Simulation summary

Within PBEsol, neutral antisite nickel on the palladium sublattice (next to 4 Fe, 2 Ni and 6 Pd) in FePd2Ni in P2/m (simulation box of 32 atoms) is found to have a mean outward displacement of first-shell atoms from the defect site of -0.043 Å and a largest displacement of a host atom of 0.058 Å. Within HSE06+D3(BJ), a 2D sheet of AsP in C2/m (1L) (remark: doubtful: it includes the strain energy of another functional's geometry) is found to have a formation enthalpy of 0.28 eV/atom.